{"compound": "cadmium mercury telluride CdHgTe₂", "space_group": "R3m", "system": "Li substituting for Hg, 1-in-7 replacement", "method": "LAK", "remark": "doubtful: it includes the strain energy of another functional's geometry", "substitution energy E_sub [eV]": -1.16}
{"compound": "hafnium zirconium nitride HfZr₇N₈", "space_group": "C2/m", "system": "Nb substituting for Zr (site 2 of 4), 1-in-14 replacement", "method": "MACE-MPA-0 (machine-learned potential)", "substitution energy E_sub [eV]": 1.48}
{"compound": "ZrHfSi₂O₈", "space_group": "I4̄m2", "system": "Bi substituting for Si (site 2 of 2), 1-in-6 replacement", "method": "SevenNet-l3i5 (machine-learned potential)", "substitution energy E_sub [eV]": 8.59}
{"compound": "AlGa₂AsSb₂", "space_group": "P3m1", "system": "Si substituting for Sb (next to 3 Al and 1 Ga), 1-in-8 replacement", "method": "r²SCAN", "remark": "doubtful: it includes the strain energy of another functional's geometry", "substitution energy E_sub [eV]": 1.00}
{"compound": "Hf₃Si₃P₈", "space_group": "Imm2", "system": "Zr substituting for Hf (site 1 of 2), 1-in-6 replacement", "method": "PBEsol", "remark": "doubtful: it includes the strain energy of another functional's geometry", "substitution energy E_sub [eV]": -0.01}
{"compound": "Si₃C₂Ge", "space_group": "I4̄m2", "system": "P substituting for C, 1-in-10 replacement", "method": "MACE-MPA-0 (machine-learned potential)", "substitution energy E_sub [eV]": 0.98}
{"compound": "A15 AuNb₃", "system": "Pt substituting for Au, 1-in-8 replacement", "method": "r²SCAN", "remark": "doubtful: it includes the strain energy of another functional's geometry", "substitution energy E_sub [eV]": -1.31}
{"compound": "AuGa2", "space_group": "Fm-3m", "system": "Sn substituting for Ga, 1 in 16", "method": "r²SCAN", "substitution energy E_sub [eV]": 0.33}
{"compound": "C15 Co₂Nb", "space_group": "Fd3̄m", "system": "Zr substituting for Nb, 1-in-8 replacement", "method": "optB88-vdW", "remark": "doubtful: it includes the strain energy of another functional's geometry", "substitution energy E_sub [eV]": -0.50}
{"compound": "Ga₄SeS₃", "space_group": "P1", "system": "Hg substituting for Ga (site 2 of 4), 1-in-16 replacement", "method": "PBE+rVV10L", "remark": "doubtful: it includes the strain energy of another functional's geometry", "substitution energy E_sub [eV]": 1.69}
{"compound": "Ge5Si3", "space_group": "P3m1", "system": "Sb substituting for Ge (site 5 of 5), 1 in 20", "method": "MACE-MPA-0 (machine-learned potential)", "substitution energy E_sub [eV]": 0.51}
{"compound": "bcc gold", "system": "substitutional Hf impurity, 1-in-32 replacement", "method": "PET-MAD-S 1.6 (machine-learned potential)", "substitution energy E_sub [eV]": -1.76}
{"compound": "Si₂CGe", "space_group": "R3m", "system": "B substituting for C, 1-in-7 replacement", "method": "PW91", "remark": "doubtful: it includes the strain energy of another functional's geometry", "substitution energy E_sub [eV]": -1.66}
{"compound": "carbon (C)", "system": "substitutional B impurity in a sheet, at an equibiaxial in-plane strain of +3.2%, 1 of every 32 replaced", "method": "PBEsol", "substitution energy E_sub [eV]": 0.84}
{"compound": "Ge₄Si₃C", "space_group": "R3m", "system": "Ga substituting for Si (site 1 of 3), 1-in-12 replacement", "method": "vdW-DF-cx", "remark": "doubtful: it includes the strain energy of another functional's geometry", "substitution energy E_sub [eV]": -0.72}
{"compound": "γ-germanium nitride", "system": "Ga substituting for Ge (4-fold site), 1-in-12 replacement", "method": "PBEsol", "remark": "doubtful: it includes the strain energy of another functional's geometry", "substitution energy E_sub [eV]": 0.97}
{"compound": "intermetallic Ru₃Ga", "space_group": "P6₃/mmc", "system": "Si substituting for Ga, 1-in-6 replacement", "method": "SevenNet-0 (machine-learned potential)", "substitution energy E_sub [eV]": -0.68}
{"compound": "niobium phosphide (NbP)", "space_group": "I4₁md", "system": "W substituting for Nb, 1-in-18 replacement", "method": "revTPSS", "remark": "doubtful: it includes the strain energy of another functional's geometry", "substitution energy E_sub [eV]": 1.10}
{"compound": "indium gallium aluminum nitride In₄GaAlN₆", "space_group": "P3m1", "system": "O substituting for N (site 4 of 6), 1-in-18 replacement", "method": "LDA", "remark": "doubtful: it includes the strain energy of another functional's geometry", "substitution energy E_sub [eV]": -2.26}
{"compound": "Mo₂S₃Se", "space_group": "P3̄m1", "system": "Cl substituting for S (site 1 of 3), 1-in-18 replacement", "method": "PBE", "remark": "doubtful: it includes the strain energy of another functional's geometry", "substitution energy E_sub [eV]": 1.09}
{"compound": "GeSi15", "space_group": "Amm2", "system": "P substituting for Si (site 4 of 8), 1 in 30", "method": "WC", "remark": "doubtful: it includes the strain energy of another functional's geometry", "substitution energy E_sub [eV]": 0.11}
{"compound": "scandium indium nitride ScInN₂", "space_group": "Pmm2", "system": "Pb substituting for In (site 1 of 3), 1-in-6 replacement", "method": "PBEsol", "substitution energy E_sub [eV]": 2.26}
{"compound": "titanium indium aluminum carbide Ti₆InAlC₂", "space_group": "P4/mmm", "system": "Si substituting for Al, 1-in-4 replacement", "method": "MACE-MPA-0 (machine-learned potential)", "substitution energy E_sub [eV]": -0.33}
{"compound": "indium gallium oxide InGaO₃", "space_group": "Cm", "system": "As substituting for O (next to 2 Ga), 1-in-18 replacement", "method": "PBE+D3(BJ)", "remark": "doubtful: it includes the strain energy of another functional's geometry", "substitution energy E_sub [eV]": 4.74}